DFT results

Q: What does r²SCAN+rVV10//rev-vdW-DF2 give for the reaction Ir(EtCp)(cod)* → Ir(cyclo[CCH2CH2CHCHCH2CH2CH])(EtCp)* + H* on Ir(111) precovered with 7.4 O per nm² (1.61 nm² cell, cod: 1,5-cyclooctadiene) (remark: the same calculation in rev-vdW-DF2 missed its lab check on clean surfaces' barriers; any barrier to entering the layer is left out)?
A: The E_TS − E(gas-phase reactant) is -0.55 eV.